First-principles data

1. Pt₅Ga₃ (space group Pbam): GAM D(E) averaged from about 0.4 eV below to about 0.4 eV above E_F 0.345 states/eV per atom
2. Zr₂V₃Ir (space group P6₃/mmc): r²SCAN D(E) averaged from about 0.4 eV below to about 0.4 eV above E_F 0.948 states/eV per atom
3. HfNi₂Si₂ (space group I4/mmm), Cu at the Ni position, Cu doping level: 25%: HSE06 D(E) averaged from about 0.4 eV below to about 0.4 eV above E_F 0.298 states/eV per atom
4. NbMoCu₂Al₈ (space group P312), neutral missing Cu atom (next to 9 Al and 3 Mo), 36-atom supercell: v2-sregTM D(E) averaged from about 0.4 eV below to about 0.4 eV above E_F 0.564 states/eV per atom
5. alpha-MoB2 (space group P6/mmm), N substituting for B, 1 in 16: r²SCAN+SOC D(E) averaged from about 0.4 eV below to about 0.4 eV above E_F 0.352 states/eV per atom
6. Y₂Pd₄GaGe₃ (space group C222), Bi at the Ge position (4-fold site), sublattice concentration 1/9: PBEsol D(E) averaged from about 0.4 eV below to about 0.4 eV above E_F 0.556 states/eV per atom
7. CoSn2 (space group I4/mcm), Sb substituting for Sn, 25% Sb: PBEsol D(E) averaged from about 0.4 eV below to about 0.4 eV above E_F 0.555 states/eV per atom
8. InPbTe (space group C2/m): vdW-DF3-opt1 D(E) averaged from about 0.4 eV below to about 0.4 eV above E_F 0.242 states/eV per atom
9. Ba₆PtAu₂P (space group R3), neutral missing Au atom (site 2 of 2), 40-atom supercell: r²SCAN D(E) averaged from about 0.4 eV below to about 0.4 eV above E_F 0.745 states/eV per atom
10. Ag2Cu7 (space group P-31m), neutral Cu vacancy (next to 6 Ag and 6 Cu), 27-atom cell: HSE06 D(E) averaged from about 0.4 eV below to about 0.4 eV above E_F 0.236 states/eV per atom
11. Sc7MoN8 (space group Fmmm), close pair: PBEsol D(E) averaged from about 0.4 eV below to about 0.4 eV above E_F 0.145 states/eV per atom
12. WMoSi₄C₆ (space group P3m1), B at the Si position (site 1 of 4), sublattice concentration 1/16: r²SCAN+SOC D(E) averaged from about 0.4 eV below to about 0.4 eV above E_F 0.281 states/eV per atom